DFT results

r2SCAN gives rutile GeO2 (P42/mnm) with Ti on 6.25% of the Ge sites (2.2×10²¹ cm⁻³) (periodic array of neutral dopants, at the undoped r2SCAN lattice, no spin-orbit coupling) (remark: not checked against measurements) a calculated mean energy of the Ti d level in the gap (above the valence band edge) of 2.71 eV, a calculated bottom of the Ti d level in the gap (above the valence band edge) of 2.63 eV, a calculated top of the Ti d level in the gap (above the valence band edge) of 2.77 eV, a filling of the Ti d level in the gap of 0.0 % and a share on Ti of the Ti d level in the gap of 85 %.